Computed values

Crystal	System	Theory	Remark	Result
α-quartz SiO2(0001) with 9.7 geminal silanols per nm²	etch step (*O)2SiF2 + HF(g) → (*O)SiF3 + *OH (HF breaking the Si-O back bond, with a neighbouring group of the surface as the proton's relay), 1.44 nm² cell	rev-vdW-DF2//r²SCAN+rVV10	r2SCAN+rVV10 missed its lab check on barriers; a higher saddle may lie on the way; the saddle covers only a later part of the step	forward activation barrier starting from the adsorbed reactant 1.18 eV
bare silicon (001) wafer surface, 2×1 reconstructed	reaction Ge2H6(g) → Ge2H5* + H* (dissociative adsorption) at neighbouring atoms of two dimers in one row (bare Ge and bare Ge), in-plane supercell area 2.36 nm²	rev-vdW-DF2//r²SCAN+rVV10	r2SCAN+rVV10 missed its lab check on barriers	surface reaction barrier from the adsorbed reactant, E_act 0.42 eV
hydroxylated α-Al2O3(0001), with 15.3 bridging OH per nm²	reaction OH* + N2H4 → NHNH2* + H2O (surface group's replacement), A_cell = 1.37 nm²	r²SCAN+rVV10	not checked against measurements; a higher saddle may lie on the way; the product isn't quite the equation's	E(TS) − E(adsorbed reactants) 3.06 eV; transition state energy E_TS referenced to the non-interacting reactants 2.37 eV; reverse barrier height measured from the adsorbed product state 0.28 eV
β-Si3N4(0001) with 6.0 × 10¹⁴ NH2/cm² and 6.0 × 10¹⁴ NH/cm²	etch step (*N)2(*NH)SiBr + HF(g) → (*N)2(*NH)SiF + HBr(g) (HF replacing Br), A_cell = 1.50 nm²	r²SCAN+rVV10	this method missed its lab check on barriers	E(TS) − E(adsorbed reactants) 1.56 eV